[detailed balance with unit sticking on r²SCAN+rVV10//rev-vdW-DF2] SiH3N(CH3)2 adsorbate on Mo(321) (remark: the same calculation in rev-vdW-DF2 missed its lab check on binding energies; some starts fell apart, so it may be short-lived): base-10 logarithm of the desorption rate constant in s⁻¹ at 200 °C = -16.7, base-10 logarithm of the desorption rate constant in s⁻¹ at 300 °C = -10.5, base-10 logarithm of the desorption rate constant in s⁻¹ at 400 °C = -6.2